Be3Al2C3 in C2/c, monoclinic, without spin polarization by r2SCAN+rVV10 => computed least direct gap 2.32 eV